Calculated properties

H2 adsorbed on product state of O-H* + Ru(cymene)(chd) → O-Ru(cymene)(chd·H)* on amorphous HfO$_{2}$ with 6.7 OH per nm² (surface cell area 1.19 nm²) was studied in HSE06-D3(BJ)//r2SCAN+rVV10 (remark: not checked against measurements; one patch of a glass that a learned potential made), where its non-dissociative adsorption energy (negative if bound) equals -0.15 eV.